harmonic transition-state theory on optB88-vdW//rev-vdW-DF2 gives the reaction CH3OH* + F* → CH3O* + HF* on Mo(111) (remark: the same calculation in rev-vdW-DF2 missed its lab check on barriers; a lower minimum lies just before the saddle) a log10 of the site-normalized forward rate constant in s⁻¹ at unit coverages, 200 °C of 8.4, a log10 of the site-normalized forward rate constant in s⁻¹ at unit coverages, 300 °C of 9.1 and a log10 of the site-normalized forward rate constant in s⁻¹ at unit coverages, 400 °C of 9.6.